Q: What does SevenNet-0+D3(BJ) (machine-learned potential) give for ZnSnF6 (Pm) (biaxially strained by +2% in the (100) plane, cell otherwise fixed)?
A: The energy relative to the unstrained cell is 3.669 meV/atom and the mean in-plane stress, positive in tension is 2.097 GPa.